Simulation summary

## MgIrAgIn (F-43m)
HSE06 results
elastic constant C44: 74.37 GPa
Poisson's ratio (Hill average): 0.375

## MgAg2SnS4 (I-4, #82)
PET-OMAD-S (machine-learned potential) results
elastic constant C44: 22.35 GPa
Poisson's ratio (Hill average): 0.371
longitudinal speed of sound in a polycrystal: 4.254 km/s
transverse speed of sound in a polycrystal: 1.929 km/s
elastic Debye temperature: 227.0 K

## ordered Ta0.75Nb0.25N (P-6m2, #187)
PET-MAD-S 1.6 (machine-learned potential) results
elastic constant C44: 208.7 GPa
Poisson's ratio (Hill average): 0.180
longitudinal speed of sound in a polycrystal: 6.515 km/s
transverse speed of sound in a polycrystal: 4.071 km/s
elastic Debye temperature: 604.6 K

## Al3NP2 (P3m1, #156)
PET-MAD-S 1.6+D3(BJ) (machine-learned potential) results
elastic constant C44: 53.35 GPa
Poisson's ratio (Hill average): 0.264
Vickers hardness (empirical estimate): 8.506 GPa
longitudinal speed of sound in a polycrystal: 8.203 km/s
transverse speed of sound in a polycrystal: 4.649 km/s
elastic Debye temperature: 602.6 K

## Lu2SnN (R-3m, #166)
SevenNet-l3i5 (machine-learned potential) results
elastic constant C44: 55.63 GPa
Poisson's ratio (Hill average): 0.331
longitudinal speed of sound in a polycrystal: 4.341 km/s
transverse speed of sound in a polycrystal: 2.184 km/s
elastic Debye temperature: 272.5 K

## Zr2Ir3In2 (R-3m, #166)
PET-OMat-S (machine-learned potential) results
elastic constant C44: 36.28 GPa
Poisson's ratio (Hill average): 0.349
longitudinal speed of sound in a polycrystal: 4.098 km/s
transverse speed of sound in a polycrystal: 1.974 km/s
elastic Debye temperature: 245.7 K

## Ba5Bi2OSe (P4/mmm, #123)
MACE-MPA-0 (machine-learned potential) results
elastic constant C44: 14.31 GPa
Poisson's ratio (Hill average): 0.256
longitudinal speed of sound in a polycrystal: 3.055 km/s
transverse speed of sound in a polycrystal: 1.749 km/s
elastic Debye temperature: 170.4 K

## Rb2Mg2PSb (P4mm)
PET-OMat-S (machine-learned potential) results
elastic constant C44: 10.99 GPa
Poisson's ratio (Hill average): 0.219
longitudinal speed of sound in a polycrystal: 3.510 km/s
transverse speed of sound in a polycrystal: 2.106 km/s
elastic Debye temperature: 220.5 K

## Ge7Si3C4 (R3m)
PET-MAD-S 1.6 (machine-learned potential) results
elastic constant C44: 58.29 GPa
Poisson's ratio (Hill average): 0.240
longitudinal speed of sound in a polycrystal: 6.331 km/s
transverse speed of sound in a polycrystal: 3.701 km/s
elastic Debye temperature: 488.1 K

## In5PBi2Sb2 (R3m)
PBEsol results
elastic constant C44: 15.88 GPa
Poisson's ratio (Hill average): 0.319
longitudinal speed of sound in a polycrystal: 3.240 km/s
transverse speed of sound in a polycrystal: 1.672 km/s
elastic Debye temperature: 172.2 K

## Cd4GeS5 (I4/mmm, #139)
PBEsol results
remark: doubtful: differences from other cells or methods may come from unequal k-meshes, smearings or other settings
elastic constant C44: 32.80 GPa

## Ca2SrO3 (P-3m1)
PET-OMAD-S (machine-learned potential) results
elastic constant C44: 73.13 GPa
Poisson's ratio (Hill average): 0.223
longitudinal speed of sound in a polycrystal: 6.918 km/s
transverse speed of sound in a polycrystal: 4.132 km/s
elastic Debye temperature: 557.2 K

## Hf2V3Ag (R-3m, #166)
MACE-MPA-0 (machine-learned potential) results
elastic constant C44: 52.37 GPa
Poisson's ratio (Hill average): 0.353
longitudinal speed of sound in a polycrystal: 4.281 km/s
transverse speed of sound in a polycrystal: 2.041 km/s
elastic Debye temperature: 266.2 K

## HfMoSe3Te (P3m1, #156)
rev-vdW-DF2 results
elastic constant C44: 8.86 GPa
Poisson's ratio (Hill average): 0.277

## Hg2GeSiAs4 (I-42m)
PET-MAD-S 1.6 (machine-learned potential) results
elastic constant C44: 41.56 GPa
Poisson's ratio (Hill average): 0.310
longitudinal speed of sound in a polycrystal: 3.932 km/s
transverse speed of sound in a polycrystal: 2.062 km/s
elastic Debye temperature: 235.1 K

## CaCuMgSi2 (I-4m2)
PET-MAD-S 1.6 (machine-learned potential) results
elastic constant C44: 49.40 GPa
Poisson's ratio (Hill average): 0.234
longitudinal speed of sound in a polycrystal: 6.114 km/s
transverse speed of sound in a polycrystal: 3.605 km/s
elastic Debye temperature: 450.0 K